Computed values

GaAlS2Se (No. 8) by DFT-PBEsol → shear sound speed (polycrystalline) 2.456 km/s, Debye temperature derived from elastic moduli 287.3 K